| compound | theory | remark | radius of the largest interstitial hole, to the nearest nucleus [Å] |
|---|---|---|---|
| (50-51) twin in WC-type TaN | r2SCAN | a lower structure may exist | 2.11 |